{"formula": "trigonal Sr3MgV2O9", "sg": "No. 164", "case": "compare: mixture", "xc": "RPBE against the same mixture", "E_RPBE(compound) − E_RPBE(competing-phase mixture) [meV/atom]": 161}
{"formula": "hexagonal ZrTa6B14", "sg": "No. 175", "case": "compare: mixture", "xc": "RPBE against the same mixture", "E_RPBE(compound) − E_RPBE(competing-phase mixture) [meV/atom]": 45}